Computed values

Compound	Space group	Case	Theory	Remark	Result
amorphous SiO2 with 4.1 OH per nm²	-	reaction O-[C3H9Si]* + Zr(NMe2)4 → O-Zr(NMe2)3* + [C3H9Si]NMe2 (Zr(NMe2)4 = tetrakis(dimethylamido)zirconium) at a full inhibitor layer of (dimethylamino)trimethylsilane (bound by SiMe3(NMe2) + H* → SiC3H9* + C2H7N; 2.8 per nm²), less one molecule per cell,, 1.45 nm² cell	ωB97M-V//r2SCAN+rVV10	not checked against measurements; one patch of a glass that a learned potential made; the slab has a lower form	transition-state energy (relative to the separated reactants) 1.24 eV; activation barrier (from the adsorbed state) 2.09 eV; reaction energy (from the separated reactants to the adsorbed products) -0.24 eV; reaction energy (from the separated reactants to the separated products) -0.64 eV
silicon-I	-	Ge on a lattice site complexed with a N interstitial (Ge_Si–Nᵢ), charge 0, Cs symmetry, atom: the defect's N, with 3 Si as neighbours	r²SCAN	further local modes may be missing	single-atom (Einstein) wavenumber (stiffest axis, with all other atoms held) 790 cm-1; single-atom (Einstein) wavenumber (middle axis, with all other atoms held) 681 cm-1; single-atom (Einstein) wavenumber (softest axis, with all other atoms held) 269 cm-1
amorphous In₃GaZn₂O₈ with an amorphous Al₂O₃ overlayer	-	O atom (bonded to 1 H at 1.02 Å and 2 Al at 1.75 to 1.81 Å; bonded to the added H; 3.6 Å into the amorphous Al2O3 from the interface) at interstitial H (charge +1; 4.1 Å into the amorphous Al2O3 from the interface) in a stack	r2SCAN ΔSCF on HSE06 geometries	atoms' shifts narrowly missed their lab check; one small model of the interface; includes a wider rearrangement of the stack; includes this model's interface dipole	core-level O 1s binding-energy shift (relative to the mean line inside the amorphous In3GaZn2O8 without the defect) 2.33 eV
V_O in low-density a-InGaZnO₄ (5.53 g/cm³)	-	model 6 (168 atoms/cell)	HSE06 + transition-state theory with r2SCAN prefactors	a learned potential made the glass; not checked against measurements	log10 of the defect's diffusivity in cm²/s (at 100 °C, Fermi level at the conduction band minimum, with trapping at charge 0) -21.6; log10 of the defect's diffusivity in cm²/s (at 200 °C, Fermi level at the conduction band minimum, with trapping at charge 0) -17.3; log10 of the defect's diffusivity in cm²/s (at 300 °C, Fermi level at the conduction band minimum, with trapping at charge 0) -14.5; log10 of the defect's diffusivity in cm²/s (at 400 °C, Fermi level at the conduction band minimum, with trapping at charge 0) -12.6
Nb(110) with one top-layer Nb atom replaced by S	-	S shifts off the site during geometry optimization	rev-vdW-DF2	this method missed its lab check on pure metals	substitution energy (S taken from gaseous H2S minus H2, Nb returned to solid Nb) -2.04 eV; segregation energy (from the like site 4.6 Å deep, negative if this site is favored) -1.37 eV
H interstitial in 2:1:2 (In:Ga:Zn) amorphous In-Ga-Zn oxide	-	-	HISS	a learned potential made the glass; not checked against measurements; only 4 of 28 sites gave a value; in r2SCAN it would probably ionise first at some sites; a larger cell would probably lower r2SCAN's barrier at most sites	standard deviation over sites of the lowest single-hop barrier (charge -1, from H on metal to a hydroxyl) 0.23 eV
vapor-phase ligand metathesis of GeCl₄ with AlI₃ giving GeCl₃I and AlClI₂	-	-	ωB97M-V//ωB97X-D3(BJ)	not checked against measurements	reaction enthalpy at 298 K -18.4 kJ/mol; Gibbs energy of reaction at 100 °C and 1 bar -27.0 kJ/mol; Gibbs energy of reaction at 200 °C and 1 bar -29.3 kJ/mol; Gibbs energy of reaction at 300 °C and 1 bar -31.6 kJ/mol; Gibbs energy of reaction at 400 °C and 1 bar -34.0 kJ/mol
bare tetragonal SrTiO3(001), TiO2-ended	-	etch step NF3(g) → F (on 1 Ti) + NF2 (on 1 Ti), where the NF2 is held only through its F, with no bond from its N to the surface (NF3 breaking its N-F bond), 1.21 nm² cell	rev-vdW-DF2//r2SCAN+rVV10	not checked against measurements; a far lower form of the product probably exists	reaction energy (from the separated reactants to the product) -1.08 eV
cleavage of the Si–O bond by aqueous H₂PO₄⁻ in the SiF₃-OSi(OH)₃ cluster model of SiO₂	-	associative pathway, 3 additional explicit waters, etchant concentration 1 mol/L	LC-ωPBE-D3(BJ)/SMD//B3LYP-D4	this method missed its lab check; no saddle was found, so a constrained structure stands in for it	Gibbs energy of the first transition state relative to the separated reactants (Si-O forms, 25 °C) 0.5 kJ/mol
zinc-blende SiGe	F-43m	interstitial Fe, an ordered alloy, charge +1, spin 3/2, about C3v symmetry, nucleus: Fe with 4 Si at 2.45 to 2.50 Å and 6 Ge at 2.77 to 2.85 Å, part of the defect and with the most spin	PBEsol on HSE06 geometries	transition-metal guests' couplings missed their lab check; the orbital term is left out, and may be large	isotropic ⁵⁷Fe hyperfine coupling a -10.9 MHz; axial ⁵⁷Fe hyperfine coupling b (A∥ = a + 2b) 0.68 MHz
rhombohedral barium titanium oxide	-	As at the O position (As_O)	r2SCAN with HSE06 band edges	a further charge may be stable; this method missed its lab check	highest stable charge 5 e; lowest stable charge -1 e
amorphous Si4O5N2	-	one CO2 molecule, at one cell's bottleneck, in a ring of 8 Si, 3 N and 5 O atoms, centred 1.88 Å from the nearest atom of the undisturbed glass, closest contact C to O 2.39 Å	rev-vdW-DF2 on r2SCAN+rVV10 geometries	not checked against measurements; a learned potential made the glass; for the intact gas, which may also react with the glass	barrier to permeation (highest point of the easiest path through the glass, relative to the free gas) 1.20 eV; barrier to diffusion (highest point of the easiest path through the glass, relative to the lowest site) 1.38 eV
Mo adatom on Zr(0001)	-	-	GGA-PBEsol	functionals disagree on its spin	distance to the nearest Zr atom (at the easiest hop's saddle) 2.39 Å; height above the clean surface's outermost atom (at the easiest hop's saddle) 1.57 Å; magnitude of its Hirshfeld spin moment (at the easiest hop's saddle) 0.00 μB
the aqueous equilibrium [Bi(NH3)3(H2O)3]³⁺ + NH3 + H2O ⇌ [Bi(NH3)4(H2O)4]³⁺	-	-	PBE0-D3(BJ)/SMD//B3LYP-D4 with 12 explicit outer waters	the same calculation in ωB97M-V/SMD missed its lab check; the method's mean absolute error on like measurements is 2.2 log units	log10 of the binding constant at 25 °C 5.0
monoclinic hafnium dioxide	-	H interstitial complexed with a N interstitial (Hᵢ–Nᵢ), charge -1, spin 1/2, about C1 symmetry, nucleus: O with 1 N at 2.06 Å, 3 Hf at 2.09 to 2.15 Å and 1 H at 2.26 Å, 2.06 Å from the atom with the most spin	PBEsol on HSE06 geometries	this charge is never the stable one	isotropic ¹⁷O hyperfine coupling a -38.3 MHz; axial ¹⁷O hyperfine coupling b (A∥ = a + 2b) -55.5 MHz; quadrupole coupling eQVzz/h of ¹⁷O -3.07 MHz; net spin on the atom (in its Voronoi cell) 0.334 electrons
gas-phase dissociative electron attachment e⁻ + YH(OMe)2 → YH(OMe)⁻ + OCH3	-	-	CCSD(T)//ωB97X-D3(BJ)	not checked against measurements	thermochemical threshold energy at 0 K 4.05 eV
gas-phase electron-impact dissociative ionization e + GeOCl₂ → GeOCl⁺ + Cl + 2e	-	-	r2SCAN-D4//ωB97X-D3(BJ)	not checked against measurements	thermochemical threshold energy at 0 K 12.85 eV
dissociation of BOC(CF₃)(CHC(CF₃)(O))* into hfac* and B* on Ir(111)	-	hfac: hexafluoroacetylacetonate	harmonic transition-state theory on r2SCAN+rVV10//rev-vdW-DF2	the same calculation in rev-vdW-DF2 missed its lab check on barriers; the barrier may be too low, as DFT didn't follow the whole path; a much lower path may exist	log10 of the forward rate constant in s⁻¹ (200 °C) -4.6; log10 of the forward rate constant in s⁻¹ (300 °C) -1.4; log10 of the forward rate constant in s⁻¹ (400 °C) 0.8; log10 of the backward rate constant in s⁻¹ (300 °C, per site at unit coverages) 5.7
LaPdSb2	P4/nmm	r2SCAN structure	r2SCAN + Boltzmann transport with a constant relaxation time	this method missed its lab check on Hall coefficients for a constant mean free path; without dispersion, so weakly bound layers or chains may lie too far apart; the mean Hall coefficient's sign depends on the scattering that is assumed; so anisotropic that a polycrystal's value can lie far from the mean	ordinary weak-field Hall coefficient at 295 K (negative if electron-like) (field along a) -2.33 ×10⁻¹⁰ m³/C; ordinary weak-field Hall coefficient at 295 K (negative if electron-like) (field along c) -0.503 ×10⁻¹⁰ m³/C; ordinary weak-field Hall coefficient at 295 K (negative if electron-like) (averaged over directions) -1.72 ×10⁻¹⁰ m³/C
the gas-phase silylation Cu(P(CH3)3)(acac) + SiH4 → Cu(P(CH3)3)(SiH3) + Hacac	-	Hacac: acetylacetone (enol), acac: acetylacetonate	transition-state theory with Eckart tunneling on ωB97M-V//ωB97X-D3(BJ)	not checked against measurements	log10 of the rate constant in cm³ molecule⁻¹ s⁻¹ (100 °C, high-pressure limit) -29.5; log10 of the rate constant in cm³ molecule⁻¹ s⁻¹ (200 °C, high-pressure limit) -26.1; log10 of the rate constant in cm³ molecule⁻¹ s⁻¹ (300 °C, high-pressure limit) -23.9; log10 of the rate constant in cm³ molecule⁻¹ s⁻¹ (400 °C, high-pressure limit) -22.3
bare Ru(0001)	-	reaction Hf(NMe2)4 → C8H23HfN4* + H* (by C-H scission; Hf(NMe2)4 = tetrakis(dimethylamido)hafnium) at a full inhibitor layer of ethanol (bound by EtOH → C2H5O* + ½ H2; 5.7 per nm²), 1.57 nm² cell, gas at 10 Pa	transition-state theory on r2SCAN+rVV10	not checked against measurements; the inhibitors move aside, over an unknown barrier; with estimated vibrations	Arrhenius activation energy of the reaction from the adsorbed state (250 °C) 1.37 eV; log10 of the prefactor of the reaction from the adsorbed state in s⁻¹ (250 °C) 8.6; log10 of the rate constant of the reaction from the adsorbed state in s⁻¹ (250 °C) -4.5; log10 of the reverse rate constant in s⁻¹ (250 °C) 6.5; log10 of the reaction probability per collision (250 °C) -18.2
a-Si₃N₄ with 4.3 NH₂/nm² and 4.3 NH/nm²	-	reaction N-H* + MoCl5 → N-MoCl4* + HCl at a full inhibitor layer of dichlorodimethylsilane (bound by SiMe2Cl2 + H* → SiC2H6Cl* + HCl; 2.6 per nm²), 1.16 nm² supercell, gas pressure 10 Pa	transition-state theory on HSE06-D3(BJ)//r2SCAN+rVV10	not checked against measurements; from a constrained structure, not a true saddle; its edge-sharing tetrahedra may be unusually reactive; its electronic state is in doubt; one patch of a glass that a learned potential made; the slab has a lower form; with estimated vibrations	Arrhenius activation energy of the reaction from the adsorbed state (400 °C) 0.44 eV; log10 of the rate constant of the reaction from the adsorbed state in s⁻¹ (400 °C) 7.4
amorphous oxide of Ga and Zn in the atomic ratio 5:1	-	Ga atom (bonded to 4 O; 3.91 Å from the defect) at interstitial H (charge +1; as a hydroxyl; nearest metals Ga at 2.4 Å, Ga at 2.6 Å, Ga at 2.6 Å, Ga at 2.8 Å and Ga at 3.4 Å)	HSE06 on r2SCAN geometries	such values missed their lab check; a learned potential made the glass; includes a lasting rearrangement of the glass; the sign means little, as η is near 1	quadrupole coupling C_Q of ⁷¹Ga -15.3 MHz
gas-phase conversion of SiF₄ to SiF₃NHNH₂ via protonolysis by N₂H₄ with release of HF	-	-	PBE0-D3(BJ)//ωB97X-D3(BJ)	the same calculation in ωB97M-V missed its lab check on activation energies	activation enthalpy at 298 K (from separated reactants, singlet path) 91.1 kJ/mol
polar orthorhombic (Pca21) Hf₀.₅Zr₀.₅O₂ with Al on 6.25% of the cation sites and compensating vacancies on 1.56% of the O sites	-	(111) layer strained biaxially by +1%, random alloy modelled by a single Hf₁₅Zr₁₅Al₂O₆₃ SQS, no domain walls, long axis as 1 and polarization direction as 3, fluorite taken as the nonpolar reference	GGA-PBEsol	not checked against measurements	piezoelectric constant e33 -1.25 C/m²; piezoelectric constant e31 -1.96 C/m²; piezoelectric constant e32 -1.71 C/m²; piezoelectric constant e15 -0.35 C/m²; piezoelectric constant e24 0.91 C/m²
polar orthorhombic (Pca21) HfO₂ with Lu on 6.25% of the cation sites and Nb on 6.25% of the cation sites	-	stress-free boundary conditions, one quasirandom Hf₂₈Lu₂Nb₂O₆₄ simulation cell, whole-cell polarization switching that swaps polar and spacer layers	GGA-PBEsol	not checked against measurements; another path to the same state is lower	switching barrier 81.6 meV per formula unit
SiF₄ adsorbate on a bare germanium (100) substrate, p(2×2) buckled-dimer surface	-	molecularly adsorbed at 0.78 per nm²	r2SCAN+rVV10	-	shortest nonbonded distance from adsorbate F to surface Ge 3.34 Å; largest change in Si-F bond length on adsorption 0.005 Å
gas-phase negative ion formation via e⁻ + GaO(OH) → Ga(OH) + O⁻	-	-	r2SCAN-D4//ωB97X-D3(BJ)	not checked against measurements	thermochemical threshold energy at 0 K 1.89 eV
silicon-doped GaAs (F-43m) with a dopant concentration of 6.9×10²⁰ atoms/cm³ (3.12% of the arsenic replaced)	-	periodically doped with neutral impurities, r2SCAN cell parameters from before doping, excluding SOC	TASK on r2SCAN geometries	not checked against measurements	energy of the conduction valley at L relative to the band edge (undoped host) 0.337 eV; change on doping in the energy of the conduction valley at L relative to the band edge -0.023 eV
alpha-aluminium oxide	-	H at the O position (H_O), charge state +1, free-carrier scattering neglected, defect concentration 1 × 10²⁰ cm⁻³, T = 300 K, RTA	r2SCAN + T-matrix and Boltzmann transport	this method missed its lab check on dopants that give free carriers; the defect's scattering is probably a little low	phonon frequency (below which 50% of the heat is carried) 4.7 THz; phonon mean free path (below which 50% of the heat is carried) 57 nm
gas-phase ligand-exchange TS for MoF₅ + Si₂H₆ → MoHF₄ + SiH₃SiH₂F	-	reaction path with 2S+1 = 2	ωB97X-V	-	Mo-F distance (breaking bond) 2.03 Å; Mo-F Mayer bond order (breaking bond) 0.43; Si-H distance (breaking bond) 1.76 Å; Si-H Mayer bond order (breaking bond) 0.38; Mo-H distance (forming bond) 1.82 Å; Mo-H Mayer bond order (forming bond) 0.57
amorphous oxide of In and Zn in the atomic ratio 1:2	-	Zn atom (bonded to 4 O; 2.49 Å from the defect) at an O vacancy holding two H (charge 0; as two H on metals; the missing O was bonded to 2 In and 2 Zn; nearest metals Zn at 1.9 Å, In at 2.1 Å, In at 2.2 Å, Zn at 3.0 Å and Zn at 3.3 Å)	r²SCAN	not checked against measurements; a learned potential made the glass; with the core hole its sign may differ	initial-state Zn 1s binding-energy shift (relative to its element's mean in the defect-free film) -0.15 eV; initial-state Zn 1s binding-energy shift (relative to the same atom without the defect) -0.32 eV